formula  system  functional  remark  ΔE_seg of the lowest-energy segregation site vs. the most stable bulk Mo site (negative = favourable) [eV]
bcc Mo Σ17(530)/[001] symmetric tilt GB with Si solute atoms  solute coverage 1.15 atoms/nm²  PBEsol  the same calculation in r2SCAN missed its lab check  -0.51